crystal & symmetry & case & theory & result \\
\hline
CCuNb$_{2}$S$_{2}$ & P3m1 & tungsten-on-niobium substitution (WNb) (3-fold site), 1 in 8 & r2SCAN+SOC & density of states within about 0.4 eV of the Fermi level 0.266 states/eV per atom \\
MoSTe$_{3}$W & P2$_{1}$/m & sheet, 2 layers & DFT-HSE06 & electron affinity 3.41 eV \\